| Crystal | Case | Functional | Remark | Energy of the substitutional Ga above the most stable state of Ga there [eV] | Energy of the pair of substitutional Ga and a vacancy on Rh sites above the most stable state of Ga there [eV] | Energy of the Ga interstitial or interstitialcy above the most stable state of Ga there [eV] |
|---|---|---|---|---|---|---|
| interphase-boundary diffusion of Ga along coincidence-matched Rh(111)/O-terminated α-quartz SiO2(0001) | 13:4 lattice match, 13.9° rotation, strains of -1.5% and -1.5% in SiO2 | r2SCAN | this method missed its lab check; an idealized interface | 0.10 | 0.32 | 0.00 |